1. ZrNb2Al [No. 123]: r2SCAN Zr-site V_zz -7.21 ×10²¹ V/m², η_Q(Zr) 0.00, size of the Zr NMR quadrupolar coupling C_Q 30.7 MHz, highest ν_NQR(Zr) 9.21 MHz, Nb-site V_zz -4.61 ×10²¹ V/m², η_Q(Nb) 0.27
2. RbLi6NpO6 [No. 166]: r²SCAN+U Rb-site V_zz 0.93 ×10²¹ V/m², η_Q(Rb) 0.14, size of the Rb NMR quadrupolar coupling C_Q 2.99 MHz, highest ν_NQR(Rb) 1.50 MHz, Li-site V_zz 0.23 ×10²¹ V/m², η_Q(Li) 0.17
3. BaCaRu2Si2 [No. 99]: r2SCAN Ba-site V_zz -6.65 ×10²¹ V/m², η_Q(Ba) 0.00, size of the Ba NMR quadrupolar coupling C_Q 37.9 MHz, highest ν_NQR(Ba) 19.0 MHz, Ca-site V_zz 0.09 ×10²¹ V/m², η_Q(Ca) 0.00
4. CaWN3 [No. 12]: r2SCAN Ca-site V_zz 4.03 ×10²¹ V/m², η_Q(Ca) 0.19, size of the Ca NMR quadrupolar coupling C_Q 3.97 MHz, highest ν_NQR(Ca) 0.848 MHz, W-site V_zz 29.5 ×10²¹ V/m², η_Q(W) 0.27
5. Sc3Hf2 [No. 15]: r2SCAN Hf-site V_zz 12.2 ×10²¹ V/m², η_Q(Hf) 0.43, size of the Hf NMR quadrupolar coupling C_Q 994 MHz, highest ν_NQR(Hf) 209 MHz
6. ScNbPd2Sn2 [No. 31]: r2SCAN Sc-site V_zz 0.99 ×10²¹ V/m², η_Q(Sc) 0.38, size of the Sc NMR quadrupolar coupling C_Q 5.28 MHz, highest ν_NQR(Sc) 1.11 MHz, Nb-site V_zz -2.27 ×10²¹ V/m², η_Q(Nb) 0.57
7. Y2ZrGaN [P4/mmm]: r2SCAN Y-site V_zz -13.7 ×10²¹ V/m², η_Q(Y) 0.30, Zr-site V_zz -24.5 ×10²¹ V/m², η_Q(Zr) 0.00, size of the Zr NMR quadrupolar coupling C_Q 104 MHz, highest ν_NQR(Zr) 31.3 MHz
8. YMg11Al [No. 12]: r2SCAN Y-site V_zz 2.06 ×10²¹ V/m², η_Q(Y) 0.74, Al-site V_zz -0.95 ×10²¹ V/m², η_Q(Al) 0.29, size of the Al NMR quadrupolar coupling C_Q 3.35 MHz, highest ν_NQR(Al) 0.990 MHz
9. Tl2AgSbBr6 [No. 14]: r²SCAN+rVV10 Tl-site V_zz -3.61 ×10²¹ V/m², η_Q(Tl) 0.18, Ag-site V_zz 1.29 ×10²¹ V/m², η_Q(Ag) 0.69, Sb-site V_zz 0.88 ×10²¹ V/m², η_Q(Sb) 0.28
10. Ni5Pt6Zn [No. 71]: r2SCAN Zn-site V_zz -1.63 ×10²¹ V/m², η_Q(Zn) 0.18, size of the Zn NMR quadrupolar coupling C_Q 4.82 MHz, highest ν_NQR(Zn) 1.44 MHz
11. Cd(CH4N2S)2(SCN)2 [No. 2]: r²SCAN+rVV10 Cd-site V_zz -7.41 ×10²¹ V/m², η_Q(Cd) 0.52
12. C18H20N2S2 [No. 2]: r²SCAN+rVV10 N-site V_zz -9.33 ×10²¹ V/m², η_Q(N) 0.27, size of the N NMR quadrupolar coupling C_Q 4.61 MHz, highest ν_NQR(N) 3.77 MHz, S-site V_zz -22.7 ×10²¹ V/m², η_Q(S) 0.80
13. La2AsTe [P4/mmm]: r²SCAN+rVV10 As-site V_zz 1.12 ×10²¹ V/m², η_Q(As) 0.00, size of the As NMR quadrupolar coupling C_Q 8.43 MHz, highest ν_NQR(As) 4.22 MHz, Te-site V_zz -1.54 ×10²¹ V/m², η_Q(Te) 0.00
14. RbNaYF5 [No. 15]: r2SCAN Rb-site V_zz 5.79 ×10²¹ V/m², η_Q(Rb) 0.28, size of the Rb NMR quadrupolar coupling C_Q 18.7 MHz, highest ν_NQR(Rb) 9.46 MHz, Na-site V_zz 0.74 ×10²¹ V/m², η_Q(Na) 0.57
15. Sc5MgZn3 [No. 193]: r2SCAN Mg-site V_zz -0.61 ×10²¹ V/m², η_Q(Mg) 0.00, size of the Mg NMR quadrupolar coupling C_Q 2.95 MHz, highest ν_NQR(Mg) 0.885 MHz, Zn-site V_zz -2.56 ×10²¹ V/m², η_Q(Zn) 1
16. BiNiNpO6 [No. 163]: r²SCAN+U Bi-site V_zz -6.05 ×10²¹ V/m², η_Q(Bi) 0.00, size of the Bi NMR quadrupolar coupling C_Q 61.7 MHz, highest ν_NQR(Bi) 10.3 MHz, Ni-site V_zz -1.00 ×10²¹ V/m², η_Q(Ni) 0.00